Calculated properties

| crystal | symmetry | case | theory | remark | result |
|---|---|---|---|---|---|
| ZnCd2 intermetallic | Fm-3m | - | HSE06 | doubtful | density of states within about 0.2 eV of the Fermi energy 0.323 states/eV per atom; average electron speed at the Fermi level 14.10 10⁵ m/s |
| ZrW2Mo5 | I4/mmm | - | PBEsol | - | density of states within about 0.2 eV of the Fermi energy 0.532 states/eV per atom; Voigt–Reuss–Hill shear modulus 111.0 GPa; polycrystalline Young's modulus (Hill) 291.2 GPa; stiffness matrix element C11 396.8 GPa; stiffness matrix element C12 222.3 GPa; stiffness matrix element C13 158.1 GPa |
| YPdP | P63/mmc | +3% biaxial strain in the (0001) plane | HISS | doubtful: the k-mesh, or the interpolation on it, may be too coarse | density of states within about 0.2 eV of the Fermi energy 0.239 states/eV per atom |
| PtSn2 | I4/mcm | - | AM05 | - | density of states within about 0.2 eV of the Fermi energy 0.500 states/eV per atom |
| HfNb2CN2 | Immm | - | HSE06 | - | density of states within about 0.2 eV of the Fermi energy 0.271 states/eV per atom |
| BaNiCuSi (barium nickel copper silicide) | P63mc | - | PBEsol | - | density of states within about 0.2 eV of the Fermi energy 0.540 states/eV per atom; Voigt–Reuss–Hill shear modulus 29.72 GPa; polycrystalline Young's modulus (Hill) 78.56 GPa; stiffness matrix element C11 161.5 GPa; stiffness matrix element C12 60.32 GPa; stiffness matrix element C13 30.58 GPa |
| Mg2NiCu3 intermetallic | R-3m | - | WC | - | density of states within about 0.2 eV of the Fermi energy 0.354 states/eV per atom |
| Sn2Si2CGe3 | Amm2 | - | HSE12 | - | density of states within about 0.2 eV of the Fermi energy 0.057 states/eV per atom; Voigt–Reuss–Hill shear modulus 48.48 GPa; polycrystalline Young's modulus (Hill) 121.3 GPa; Voigt-Reuss-Hill Poisson ratio ν_VRH 0.252; empirically estimated Vickers hardness 7.320 GPa; polycrystalline longitudinal sound velocity 5.355 km/s |
| Ni2GaGe | P63/mmc | - | SCAN | - | density of states within about 0.2 eV of the Fermi energy 0.303 states/eV per atom |
| Y6InBiO2 (yttrium indium bismuth oxide) | Fm-3m | uniaxial [110] strain of +1%, laterally clamped | TASK | - | density of states within about 0.2 eV of the Fermi energy 0.857 states/eV per atom |
| Ti4IrAg intermetallic | P4/mmm | external pressure of 8 GPa | LDA | - | density of states within about 0.2 eV of the Fermi energy 0.528 states/eV per atom |
| Mg4ZnSn intermetallic | P4/mmm | - | rMS-RPBEl | - | density of states within about 0.2 eV of the Fermi energy 0.343 states/eV per atom |
| TiV3C2 (titanium vanadium carbide) | P3m1 | fixed TiTa3C2 cell | r2SCAN | - | density of states within about 0.2 eV of the Fermi energy 0.659 states/eV per atom; electron spin polarization in an energy window around EF -22.92 %; maximum spin magnetic moment on a single atom 0.748 μB; directionally averaged bare plasma frequency 2.128 eV; unscreened plasma energy in the basal plane 2.295 eV; ħω_p,c 1.748 eV |
| Sr2CdAu | Amm2 | on the lattice of Sr2MgAu | LDA+SOC | - | density of states within about 0.2 eV of the Fermi energy 0.636 states/eV per atom; average electron speed at the Fermi level 4.186 10⁵ m/s |
| ZrTiPbS2 (zirconium titanium lead sulfide) | Cmcm | - | PBEsol+SOC | - | density of states within about 0.2 eV of the Fermi energy 0.713 states/eV per atom |
| Hf2TaNbN4 | P3m1 | - | AM05 | - | density of states within about 0.2 eV of the Fermi energy 0.290 states/eV per atom |